| crystal | space group | system | functional | remark | classical electron trapping barrier from configuration-coordinate potential energy curves, defect charge -3 before capture [eV] | Marcus-theory energy barrier to electron capture, initial charge -3 [eV] |
|---|---|---|---|---|---|---|
| monoclinic HfO2 | P21/c | Pd on Hf's site, net spin 1 μB at charge -3 and 0 μB at charge -4 | DFT-r2SCAN | it has rearranged away from the named sites; a lower electronic state was found; one vibration describes it poorly; such barriers missed their lab check, and real ones can be far lower | 0.72 | 0.16 |